Computed values

- RbAgO (I4/mmm): PBE+D4 calculated Eg 1.4 eV
- Au3Sn (Fm-3m), fixed Au3Pb cell: DFT (r2SCAN) calculated Eg 0.0 eV
- SnBi4Te7 (P-3m1), (0001) plane strained biaxially by +1.5%, remaining dimensions unchanged: DFT-LDA calculated Eg 0.2 eV
- Cd2HgTe3 (C222), +1% isotropic strain within the (001) plane: r2SCAN+rVV10 calculated Eg 0.4 eV
- LiHgB2 (P-6m2), under an applied pressure of 6 GPa: DFT (PBE) calculated Eg 0.0 eV
- Rb2PdTe2 (Immm), +1.5% isotropic strain within the (001) plane: HSE06@PBE calculated Eg 0.9 eV
- Al2AsSb (R3m): GW (G0W0 from PBE) calculated Eg 1.3 eV
- chalcopyrite beryllium silicon nitride (I-42d), uniaxial strain ∥ [001]: +1.2%: PBE0@PBE calculated Eg 5.5 eV
- 6H-zinc sulfide (P6_3mc), +0.8% isotropic strain within the (0001) plane: DFT (PBE) calculated Eg 2.2 eV [lab value: unstrained ZnS (6H, P63mc): band gap 3.84 eV]
- AsNbO4 (P-1): TPSS calculated Eg 2.3 eV
- WMoO6 (Pmm2), -1.2% biaxial strain in the (001) plane: HSE06@PBE calculated Eg 1.8 eV
- CdZnS2 (P3m1): GW (G0W0 from PBEsol) calculated Eg 2.4 eV